Computed values

r2SCAN+rVV10 run on monoclinic PuBaNa2Br8 [P2/m] finished: energy above the hull (EAH) = 74 meV atom⁻¹, energy of cohesion = 3.50 eV per atom, D_calc = 4.26 g/cm3, SOC-corrected formation energy = -1.830 eV per atom
DFT-r2SCAN run on monoclinic Ca2SiO4 [P21/m] finished: splitting of the top two valence bands = 0.15 eV
DFT-r2SCAN run on monoclinic Zr2NpK3S6 [C2/m] finished: average Bader charge of K = 0.79 e, average Bader charge of Np = 1.82 e, average Bader charge of Zr = 1.98 e, average Bader charge of S = -1.36 e
r2SCAN + spin-orbit coupling run on monoclinic AcTlGeS4 [P21/m] finished: r2SCAN+SOC band gap = 2.33 eV
DFT-r2SCAN run on tetragonal AlAuCu2Se4 [I-42m] finished: formation enthalpy = -0.38 eV per atom
DFT-r2SCAN run on tetragonal In4Pd5Zr [P4/mmm] finished: interband contribution to ε2 at 0.5 eV = 62, interband contribution to ε2 at 0.75 eV = 47, interband contribution to ε2 at 1 eV = 35, interband contribution to ε2 at 1.25 eV = 23, interband contribution to ε2 at 1.5 eV = 19, interband contribution to ε2 at 2 eV = 10
r2SCAN+U run on Cs2Cu3NiF10 [P-1] finished: effective mass of electrons = 5.90 m_e
DFT-r2SCAN run on monoclinic Pd2IrY8 [C2/m], Ir-193 Mossbauer data finished: δIS (Ir, rel. to Ir metal) = 2.18 mm/s